Computed values

[r2SCAN+rVV10] HgAu2SnSe3S (No. 8), (001) slab: surface energy = 0.29 J/m2
[HSE06+D3] CaPbCl4 (No. 12): formation energy = -1.97 eV/atom
[r2SCAN+rVV10] CBrF3 (bromotrifluoromethane) (No. 4): magnetic moment = 0.00 μB/atom
[DFT-LDA] MnP-type PdSi (Pnma), dilute Pb solute: heat of solution of Pb on Si's site = 1.36 eV, heat of solution of Pb on Si's site at saturation = 1.36 eV, change of volume by one atom of Pb on Si's site = 11.6 Å³